DFT results

With r2SCAN shifted to the HSE06 gap, we obtain for AuIn2S3Cl (R-3m) a n_⊥c (λ = 589 nm) of 2.92 and a refractive index n in the crystallographic c direction at λ = 589 nm of 2.63.
Calculations on LaPd2Cu3 (P6/mmm) with r2SCAN yield a PDOS(E_F) of lanthanum 5d orbitals per eV per atom of La of 0.47, a PDOS(E_F) of lanthanum 4f orbitals per eV per atom of La of 0.034, a PDOS(E_F) of palladium 4d orbitals per eV per atom of Pd of 0.063 and a PDOS(E_F) of copper 3d orbitals per eV per atom of Cu of 0.068.
With r2SCAN, we obtain for ScMgPdIn (F-43m) an ε_1 at 633 nm of -2.9 and an absorptive part ε_2 of the complex permittivity for 633 nm light of 22.
Calculations on Ba2GaGeN (P2_1/m) with HSE06 yield a smallest eigenvalue of the electron effective-mass tensor of 0.34 m_0, a conduction-band effective mass along the heaviest axis of 1.0 m_0, a m*_DOS (electrons) of 0.91 m_0, a conduction band effective density of states N_c at 300 K of 2.2e+19 per cm³, a m_h of 0.24 m_0 and a hole effective mass along the lightest direction of 0.089 m_0.
With r2SCAN, we obtain for Sc3Zr3MnAs2 (P-62m) an abs(C_Q) for Zr of 12.0 MHz, a highest Zr NQR frequency of 3.60 MHz, a main component V_zz of the EFG tensor at Mn of -1.09 ×10²¹ V/m², a η of the EFG at Mn of 0.16, an abs(C_Q) for Mn of 8.67 MHz and a highest Mn NQR frequency of 2.59 MHz.
Calculations on Hf4W2Al3C3 (C2/c) with r2SCAN yield a nearest-neighbour bond length d(W–C) of 2.12 Å, a nearest-neighbour bond length d(Hf–C) of 2.25 Å and a first-neighbor distance r(Al–Al) of 2.74 Å.
With r2SCAN, we obtain for BaMg5In2 (Immm) an ω_p of 4.18 eV, a root mean square (RMS) electron velocity on the Fermi surface of 7.09 ×10⁵ m/s, a ρ_0 × λ of 20.8 ×10⁻¹⁶ Ω m², a ħω_p,min of 4.04 eV, a max. plasma freq. of 4.26 eV and a ρλ product along the best axis of 19.9 ×10⁻¹⁶ Ω m².
With r2SCAN+rVV10, we obtain for C26H30Cu2N4O10 (P-1) an energy above the convex hull of 170 meV/atom, a cohesive energy of the solid of 4.88 eV/atom and a mass density of 1.73 g/cm³.
Calculations on IrPtAg (P4/nmm) with r2SCAN yield an imaginary dielectric function ε_2 (interband only) at 0.5 eV of 137, an imaginary dielectric function ε_2 (interband only) at 0.75 eV of 91, an imaginary dielectric function ε_2 (interband only) at 1 eV of 75, an imaginary dielectric function ε_2 (interband only) at 1.25 eV of 62, an imaginary dielectric function ε_2 (interband only) at 1.5 eV of 42 and an imaginary dielectric function ε_2 (interband only) at 2 eV of 28.
Calculations on BaIn2Sn6 (Immm) with r2SCAN yield an ε_1 at 633 nm of -6.2 and an absorptive part ε_2 of the complex permittivity for 633 nm light of 28.
Calculations on Ba2NiPtO6 (Fm-3m) with r2SCAN+U yield a mean atomic volume of 13.1 Å³ per atom.
Calculations on LaPtZn4 (Pmma) with r2SCAN yield an ε_1 at 633 nm of -1.2 and an absorptive part ε_2 of the complex permittivity for 633 nm light of 18.